Simulation summary

compound; symmetry; theory; remark; result
CrB (010) covered by Al (100), coincidence cell 3; -; r2SCAN+rVV10; -; "work of separation 4.59 J/m²; shortest distance across 2.26 Å; contact potential -0.00660 eV"
PtAl (110) covered by Cu (110), coincidence cell 3; -; r2SCAN+rVV10; -; "work of separation 3.50 J/m²; shortest distance across 2.48 Å; contact potential -0.385 eV"
a-HfO2/In3Hf interface; -; DFT-r2SCAN; "a learned potential made the glass; this method failed a lab check: effective work function on HfO₂"; effective work function 3.88 eV
BaO (100) covered by KBr (110); -; r2SCAN+rVV10; -; "work of separation 0.318 J/m²; shortest distance across 2.83 Å; interface dipole 0.583 eV"
junction between Si and SiSn (Sn content 9.375%) on Si0.3Ge0.7(001); -; HSE06 + SOC; -; "hole barrier from the first layer into the second -0.122 eV; calculated first layer's gap 0.660 eV"
HfN (100) covered by Tb (0001); -; r2SCAN+rVV10; -; "work of separation 2.47 J/m²; shortest distance across 2.55 Å; contact potential 1.13 eV"
Sr2Nb5O9 (001)/InGaAs2 (001) [zincblende (100)]; -; r2SCAN+rVV10 with HSE06 band edges; this method failed a lab check: a barrier's change between two metals on one substrate; "electron barrier -0.306 eV; hole barrier 0.865 eV"
amorphous SiO2/HfO2 stack with an oxide layer whose cations are 75% magnesium and 25% samarium; -; DFT-r2SCAN; a learned potential made the glass; "threshold shift -0.572 V; added thickness 1.84 Å; energy per cation from its crystalline oxide 0.034 eV"
CuAu-I ordered InGaAs2; P-4m2; HSE06 with spin-orbit coupling where it matters, at 300 K; -; density-of-states mass of the electrons in HSE06 0.04 mₑ
Bi2Se3O10 (100) covered by Au (111), coincidence cell 2; -; r2SCAN+rVV10; -; "shortest distance across 2.64 Å; interface dipole 0.219 eV"
trigonal Si3N4 (10-10) covered by SrZnF4 (001); -; r2SCAN+rVV10; -; "work of separation 2.49 J/m²; shortest distance across 1.62 Å; interface dipole -1.65 eV"
tetragonal ZrO2 (001) covered by Ga2AsP (001) [zincblende (100)]; -; r2SCAN+rVV10; -; "work of separation 0.571 J/m²; shortest distance across 1.93 Å; interface dipole 0.568 eV"